Fe$_8$CN (No. 225), Ni substituting for Fe (Ni$_\text{Fe}$) (14-fold site), 6.25% Ni doping by GGA-PBE => density of electronic states g(E) within roughly 0.4 eV on either side of the Fermi level 0.984 states/eV per atom, spin polarization near the Fermi level -33.11 %, total spin magnetic moment of the cell 34.69 Bohr magnetons, maximum spin magnetic moment on a single atom 2.993 Bohr magnetons
Ti$_4$Ru$_2$C$_3$N$_3$ (No. 6) by PET-MAD-S 1.6 (machine-learned potential) => formation energy -0.8 eV/atom
lanthanum aluminate (No. 74), Bi substituting for La (Bi$_\text{La}$), on 1 of 8 sublattice sites by HSE06@PBE => calculated width of the largest electronic gap close to E$_F$ 5.916 eV, calculated energy of the lowest unoccupied state relative to the highest occupied state 5.916 eV [experiment: undoped LaAlO3 (amorphous): band gap 5.6 eV]
NiRuSi$_4$ (No. 123) by PET-OMat-S (machine-learned potential) => NiSi$_2$–RuSi$_2$ mixing energy (Fm$\bar{3}$m endmembers as reference) -32.42 meV/atom